Task: estimate the r²SCAN result for an H atom (neighbours Ga at 1.61 Å (which has 3 O), In at 2.02 Å (4 O); nearest O at 2.40 and 2.51 Å) at an O vacancy with one H 4.1 Å away (charge 0; as H on metal; the missing O was bonded to 1 In, 1 Ga and 1 Zn; the metals nearest to the vacant site are In at 2.2 Å, Zn at 2.3 Å, In at 2.5 Å, Zn at 2.5 Å and Zn at 3.2 Å) in amorphous InGaZnO4 quenched at 3 K/ps (remark: a learned potential made the glass; the structure isn't a minimum in HSE06; it may ionize in a larger cell; this form is never the stable one in HSE06).
Answer: site-projected s spin magnetisation (PAW sphere) 0.004 electrons